DFT results

Al on Nb's site in B-Nb2O5 [C2/c] was studied in DD-RSH-CAM, where its displacement of the Al atom from the lattice site (charge 0) equals 0.33 Å.